First-principles data

TiTeSe [P-3m1], random solid solution
functional: r²SCAN+rVV10
mean nearest neighbour distances (Ti–Te): 2.77 Å
mean nearest neighbour distances (Ti–Se): 2.55 Å

Al0.733Co0.267P [F-43m], random alloy
functional: r2SCAN
remark: Its Co was calculated without spin, though such an ion may have a moment. In our three tests the state with spin was the lower, so these values may be a wrong state's
mean nearest neighbour distances (Al–P): 2.37 Å
mean nearest neighbour distances (Co–P): 2.17 Å

Zn0.5Mg0.5TiO3 [R-3], random solid solution
functional: r2SCAN
mean nearest neighbour distances (Zn–O): 2.12 Å
mean nearest neighbour distances (Mg–O): 2.10 Å

SrGdYO4 [Pnma], random alloy
functional: r2SCAN
mean nearest neighbour distances (Gd–O): 2.33 Å
mean nearest neighbour distances (Y–O): 2.29 Å

Pb0.244Ca0.756Se [Fm-3m], random solid solution
functional: r²SCAN+rVV10
mean nearest neighbour distances (Pb–Se): 3.05 Å
mean nearest neighbour distances (Ca–Se): 2.97 Å

W0.95V0.05S2 [R3m], random alloy
functional: r²SCAN+rVV10
mean nearest neighbour distances (W–S): 2.40 Å
mean nearest neighbour distances (V–S): 2.36 Å

In0.875Co0.125Sb [F-43m], random solid solution
functional: r²SCAN+rVV10
mean nearest neighbour distances (In–Sb): 2.82 Å
mean nearest neighbour distances (Co–Sb): 2.55 Å

Mg0.622Zn0.378Te [F-43m], random solid solution
functional: r²SCAN+rVV10
mean nearest neighbour distances (Mg–Te): 2.78 Å
mean nearest neighbour distances (Zn–Te): 2.66 Å